DFT results

AgLaPt (space group P4/nmm) by r2SCAN+SOC → V/N 22.7 Å3/atom
Ti4PtLi (space group P4/mmm, tetragonal) by PET-OMat-S (machine-learned potential) → V/N 16.9 Å3/atom